DFT results

Calculations on the reaction 1/2 [Cu(iPr-amd)]2(g) + 1/2 [Al(N(CH3)2)3]2(g) + 1/2 H2(g) → Cu(s) + Al(N(CH3)2)2(iPr-amd)(g) + HN(CH3)2(g) (iPr-amd: N,N'-diisopropylacetamidinate) with RPBE//rev-vdW-DF2 (remark: this method missed its lab check, putting depositions too far uphill) yield a ΔE$_{elec}$ of reaction of -1.21 eV, a ΔG$_{rxn}$ (200 °C, each gas at 1 bar) of -1.85 eV, a ΔG$_{rxn}$ (300 °C, each gas at 1 bar) of -1.99 eV and a ΔG$_{rxn}$ (400 °C, each gas at 1 bar) of -2.13 eV.
Calculations on the reaction MoH2Cp2(g) + 2 SiH3CH3(g) → MoSi2(s) + 12/5 CpH(g) + 24/5 H2(g) with RPBE//rev-vdW-DF2 (remark: this method missed its lab check, putting depositions too far uphill) yield a ΔE$_{elec}$ of reaction of 0.44 eV, a ΔG$_{rxn}$ (200 °C, each gas at 1 bar) of -2.22 eV, a ΔG$_{rxn}$ (300 °C, each gas at 1 bar) of -2.70 eV and a ΔG$_{rxn}$ (400 °C, each gas at 1 bar) of -3.18 eV.
With rev-vdW-DF2, we obtain for the reaction WOCl4(g) + 1/2 CH3CH(CH3)OH(g) → W(s) + 3/2 CO(g) + 4 HCl(g) (remark: this method missed its lab check, putting depositions too far uphill) a ΔE$_{elec}$ of reaction of 4.39 eV, a ΔG$_{rxn}$ (200 °C, each gas at 1 bar) of 1.24 eV, a ΔG$_{rxn}$ (300 °C, each gas at 1 bar) of 0.69 eV and a ΔG$_{rxn}$ (400 °C, each gas at 1 bar) of 0.13 eV.
Calculations on ZrSi$_{2}$(s) formation via ZrBr$_{4}$(g) + 8 SiH$_{3}$Cl(g) → ZrSi$_{2}$(s) + 2 SiBr$_{2}$(g) + 4 SiCl$_{2}$(g) + 12 H$_{2}$(g) with rev-vdW-DF2 (remark: this method missed its lab check, putting depositions too far uphill) yield a ΔE$_{elec}$ of reaction of 7.91 eV, a ΔG$_{rxn}$ (200 °C, each gas at 1 bar) of 2.07 eV, a ΔG$_{rxn}$ (300 °C, each gas at 1 bar) of 0.99 eV and a ΔG$_{rxn}$ (400 °C, each gas at 1 bar) of -0.10 eV.